Simulation summary

gallium(III) nitride, Mn–As complex (Mn_Ga–As_N), q = 0, S = 2, approx. C3v | HSE | total spin population on the As atoms: -0.20 electrons | total spin population on the Ga atoms: 0.07 electrons | total spin population on the Mn atoms: 3.96 electrons | total spin population on the N atoms: 0.16 electrons